First-principles data

r²SCAN gives the (100) face of YTaAl [P4/nmm, #129] (8.1 Å film) a mean distance to the nearest neighbour of 2.829 Å, a distance between the film's outermost nuclei of 6.289 Å and a shortest distance between two atoms of 2.723 Å. GGA-PBEsol gives a (001) slab of RhPt₂Bi₄ (about 12 Å thick (on the ordered crystal's own axes), with Sn for the outermost Bi) a mean distance to the nearest neighbour of 2.652 Å, a height between the outermost atoms of 10.56 Å and a distance from a replaced site to the nearest atom of the rest of the film of 2.605 Å. r²SCAN predicts that the (100) face of Cu₃Ge [I4/mmm, #139] (3.7 Å film) has a mean distance to the nearest neighbour of 2.493 Å, a distance between the film's outermost nuclei of 1.808 Å and a shortest distance between two atoms of 2.487 Å. r²SCAN predicts that the (11-20) surface of SrNiSi2 [R3m] (9.7 Å film) has a mean distance to the nearest neighbour of 2.501 Å, a distance between the film's outermost nuclei of 8.466 Å and a shortest distance between two atoms of 2.249 Å.